With PBEsol, we obtain for zinc-blende aluminum phosphide (at 1 GPa) a directional harmonic mean hole mass ⟨1/m_h*⟩⁻¹ of 0.346 m_e.
With GFN1-xTB (tight binding), we obtain for B4P3N (Cm) a directional harmonic mean hole mass ⟨1/m_h*⟩⁻¹ of 0.351 m_e, a shear modulus (VRH average) of 138.4 GPa, a Young's modulus E in the Hill approximation of 333.0 GPa, a max. Γ phonon freq. (computed cell) of 890.8 cm^-1, an enthalpy of mixing ΔH_mix from the P63mc end members BN and BP of 320.4 meV per atom and a ν_VRH of 0.203.
Calculations on YAlNAs (P3m1) with PBEsol yield a directional harmonic mean hole mass ⟨1/m_h*⟩⁻¹ of 0.302 m_e.
Calculations on BaCuSF (P4/nmm) with PBEsol yield a directional harmonic mean hole mass ⟨1/m_h*⟩⁻¹ of 0.874 m_e, a shear modulus (VRH average) of 32.49 GPa, a Young's modulus E in the Hill approximation of 84.45 GPa, a c11 of 121.6 GPa and a c12 of 36.29 GPa.
With r²SCAN, we obtain for MgCd2Te3 (P3m1) a directional harmonic mean hole mass ⟨1/m_h*⟩⁻¹ of 0.280 m_e.
Calculations on spinel magnesium thioaluminate with PBEsol yield a directional harmonic mean hole mass ⟨1/m_h*⟩⁻¹ of 0.802 m_e.
With PBEsol, we obtain for antifluorite rubidium selenide (Fm-3m) (under biaxial strain of +1.2% in the (001) plane) (remark: doubtful) a directional harmonic mean hole mass ⟨1/m_h*⟩⁻¹ of 2.373 m_e.
With PBE, we obtain for YScP2O8 (I-4m2) a directional harmonic mean hole mass ⟨1/m_h*⟩⁻¹ of 2.836 m_e, a shear modulus (VRH average) of 65.83 GPa, a Young's modulus E in the Hill approximation of 170.3 GPa, a max. Γ phonon freq. (computed cell) of 1057 cm^-1, an enthalpy of mixing ΔH_mix from the I41/amd end members YPO4 and ScPO4 of 17.16 meV per atom and a ν_VRH of 0.293.
With revPBE, we obtain for w-boron nitride (sheared by +2.25% between the [11-20] and [0001] axes) a directional harmonic mean hole mass ⟨1/m_h*⟩⁻¹ of 0.693 m_e, an E_strained − E_unstrained of 3.141 meV per atom and a shear stress τ of 7.483 GPa.
With MS2, we obtain for ScAlN2 (P-4m2) (with the lattice vectors of GaAlN2) a directional harmonic mean hole mass ⟨1/m_h*⟩⁻¹ of 1.716 m_e.
With PBEsol, we obtain for Al6P5N (P31m) a directional harmonic mean hole mass ⟨1/m_h*⟩⁻¹ of 0.428 m_e, a shear modulus (VRH average) of 49.33 GPa, a Young's modulus E in the Hill approximation of 126.8 GPa, a max. Γ phonon freq. (computed cell) of 602.9 cm^-1, an enthalpy of mixing ΔH_mix from the P63mc end members AlN and AlP of 72.94 meV per atom and a ν_VRH of 0.285.
Calculations on HfSiC2 (P3m1) ((0001)-plane biaxial strain: +1.6%, cell clamped out of plane) with optB88-vdW yield a directional harmonic mean hole mass ⟨1/m_h*⟩⁻¹ of 1.529 m_e, an E_strained − E_unstrained of 7.631 meV per atom and a half-trace of the in-plane stress tensor (compression negative) of 5.532 GPa.
With r²SCAN, we obtain for antifluorite Li2Te (Fm-3m) a directional harmonic mean hole mass ⟨1/m_h*⟩⁻¹ of 0.499 m_e.
Calculations on β-cristobalite SiO2 (I-42d) (+2% biaxial strain in the (001) plane, other dimensions held) with LDA yield a directional harmonic mean hole mass ⟨1/m_h*⟩⁻¹ of 2.523 m_e, an E_strained − E_unstrained of 1.535 meV per atom and a half-trace of the in-plane stress tensor (compression negative) of 0.906 GPa.
Calculations on calcite-type ScBO3 (R-3c) (at 4.5 GPa) with PBEsol (remark: doubtful) yield a directional harmonic mean hole mass ⟨1/m_h*⟩⁻¹ of 1.588 m_e.
Calculations on zinc-blende cadmium telluride (under biaxial strain of +1.2% in the (001) plane) with PW91 yield a directional harmonic mean hole mass ⟨1/m_h*⟩⁻¹ of 0.138 m_e. Experimentally, unstrained CdTe (zincblende, F-43m) has a hole mass of 0.66 m_e.
With revPBE, we obtain for Rb4BrF3 (Pm-3m) (remark: doubtful) a directional harmonic mean hole mass ⟨1/m_h*⟩⁻¹ of 3.711 m_e.
With PBEsol+D3(BJ), we obtain for zinc-blende boron phosphide (under biaxial strain of -1.2% in the (001) plane) a directional harmonic mean hole mass ⟨1/m_h*⟩⁻¹ of 0.275 m_e, an E_strained − E_unstrained of 4.250 meV per atom and a half-trace of the in-plane stress tensor (compression negative) of -4.995 GPa.
With r²SCAN, we obtain for T2-MgAl2C2 (P-3m1) (at 4 GPa) a directional harmonic mean hole mass ⟨1/m_h*⟩⁻¹ of 0.604 m_e.
With r²SCAN, we obtain for zinc-blende aluminum arsenide (F-43m) (-3.6% [110] uniaxial strain) a directional harmonic mean hole mass ⟨1/m_h*⟩⁻¹ of 0.275 m_e, an E_strained − E_unstrained of 11.80 meV per atom and a uniaxial stress σ (positive in tension) of -4.627 GPa.
Calculations on antifluorite lithium sulfide (Fm-3m) (under biaxial strain of -2.4% in the (111) plane) with PBE yield a directional harmonic mean hole mass ⟨1/m_h*⟩⁻¹ of 0.708 m_e.
Calculations on Ga2YN3 (P3m1) with PBEsol yield a directional harmonic mean hole mass ⟨1/m_h*⟩⁻¹ of 1.027 m_e.
Calculations on cubic zinc sulfide (under biaxial strain of +1.5% in the (001) plane) with LDA yield a directional harmonic mean hole mass ⟨1/m_h*⟩⁻¹ of 0.342 m_e and an E_strained − E_unstrained of 2.136 meV per atom. As measured, unstrained ZnS (zincblende, F-43m) has a hole mass of 0.59 m_e (300 K).
With LDA, we obtain for cubic cesium silver bismuth chloride (at 4 GPa) a directional harmonic mean hole mass ⟨1/m_h*⟩⁻¹ of 0.324 m_e.
Calculations on ZnCS3 (R-3c) with mBJ (remark: doubtful) yield a directional harmonic mean hole mass ⟨1/m_h*⟩⁻¹ of 0.931 m_e.
Calculations on Ga2AlSbAs2 (I-4m2) with PBEsol (remark: doubtful: the gap is so narrow that the bands may be inverted) yield a directional harmonic mean hole mass ⟨1/m_h*⟩⁻¹ of 0.068 m_e.
With PBEsol, we obtain for Na2LiF3 (Immm) (remark: doubtful) a directional harmonic mean hole mass ⟨1/m_h*⟩⁻¹ of 2.617 m_e.
Calculations on rock-salt barium sulfide (Fm-3m) (under biaxial strain of -1% in the (001) plane) with PBE+D3 yield a directional harmonic mean hole mass ⟨1/m_h*⟩⁻¹ of 0.546 m_e, an E_strained − E_unstrained of 2.386 meV per atom and a half-trace of the in-plane stress tensor (compression negative) of -1.208 GPa.
With PBEsol, we obtain for K3AgCl4 (Pm-3m) (remark: doubtful) a directional harmonic mean hole mass ⟨1/m_h*⟩⁻¹ of 0.956 m_e.
With mBJ, we obtain for rhombohedral LaAlO3 (R-3c) a directional harmonic mean hole mass ⟨1/m_h*⟩⁻¹ of 1.832 m_e.
Calculations on MgZnO2 (P-4m2) (under biaxial strain of -1.6% in the (100) plane) with PW91 yield a directional harmonic mean hole mass ⟨1/m_h*⟩⁻¹ of 0.805 m_e, an E_strained − E_unstrained of 4.212 meV per atom and a half-trace of the in-plane stress tensor (compression negative) of -3.332 GPa.
With PBEsol, we obtain for rock-salt SrS (Fm-3m) (+1.5% biaxial strain in the (001) plane, other dimensions held) a directional harmonic mean hole mass ⟨1/m_h*⟩⁻¹ of 0.512 m_e, an E_strained − E_unstrained of 4.849 meV per atom and a half-trace of the in-plane stress tensor (compression negative) of 1.914 GPa.